Calculated properties

molybdenum diselenide (P4₂/mnm) by DFT (LDA) => density of states within about 0.2 eV of the Fermi energy 0.751 states/eV per atom
Sn5Si3 (P-4m2), +3.38% shear strain between [110] and [001] by DFT-HSE06 => density of states within about 0.2 eV of the Fermi energy 0.028 states/eV per atom
GaAlNAs (P3m1) by DFT-r2SCAN => density of states within about 0.2 eV of the Fermi energy 0.108 states/eV per atom
FeNi2Ga (P4/mmm), at 2.5 GPa by DFT-HSE06 => density of states within about 0.2 eV of the Fermi energy 0.231 states/eV per atom, spin polarisation in the vicinity of the Fermi level 9.07 %, max. atomic spin moment ms 3.187 Bohr magnetons
HfTiV₂N₄ (Pmm2), uniaxially strained by -0.8% along [001] by TPSS => density of states within about 0.2 eV of the Fermi energy 0.608 states/eV per atom
HgPd2Ag (Fm-3m) by DFT-HSE06 => density of states within about 0.2 eV of the Fermi energy 0.186 states/eV per atom, mean Fermi speed 10.08 10⁵ m/s
Co₂Ag₃Ni₃ (Amm2) by SCAN+rVV10 => density of states within about 0.2 eV of the Fermi energy 0.638 states/eV per atom, spin polarisation in the vicinity of the Fermi level -54.78 %, max. atomic spin moment ms 2.002 Bohr magnetons
ScRhAuSn (I4̄m2) by BEEF-vdW (remark: doubtful: it relaxed to a cell whose proportions differ from the given one's by over 8%) => density of states within about 0.2 eV of the Fermi energy 0.603 states/eV per atom, mean Fermi speed 4.575 10⁵ m/s
Y₃C₂ (R3̄m) by DFT-r2SCAN => density of states within about 0.2 eV of the Fermi energy 0.267 states/eV per atom
Zr₄N (Cmce) by DFT-PBEsol => density of states within about 0.2 eV of the Fermi energy 0.767 states/eV per atom
MoZn₇ (Fm3̄m) by DFT-PBEsol => density of states within about 0.2 eV of the Fermi energy 0.286 states/eV per atom
Y₂Ru₃Cu (R3̄m), biaxially strained by +3.6% in the (0001) plane by MN12-L => density of states within about 0.2 eV of the Fermi energy 1.079 states/eV per atom
Cu2Bi (P63/mmc), on the lattice of Cu2In by vdW-DF-C09 => density of states within about 0.2 eV of the Fermi energy 0.328 states/eV per atom
Sc3CoMn2 (P4/mmm) by DFT-PBEsol => density of states within about 0.2 eV of the Fermi energy 1.135 states/eV per atom, spin polarisation in the vicinity of the Fermi level -57.69 %, max. atomic spin moment ms 2.330 Bohr magnetons, E_MCA (positive: easy axis, negative: easy plane) 0.045 meV atom⁻¹, MAE per unit volume (positive for easy-axis anisotropy) 0.460 MJ/m³, local orbital moment on the most magnetic species 0.021 Bohr magnetons
L12 PdCu₃, uniaxial strain ∥ [111]: -3%, transverse dimensions constant by WC => density of states within about 0.2 eV of the Fermi energy 0.351 states/eV per atom, mean Fermi speed 7.115 10⁵ m/s, energy relative to the unstrained structure 10.77 meV atom⁻¹, tension-positive uniaxial stress -9.675 GPa
CoAuSn (I4/mmm), under 6 GPa by DFT-r2SCAN => density of states within about 0.2 eV of the Fermi energy 0.669 states/eV per atom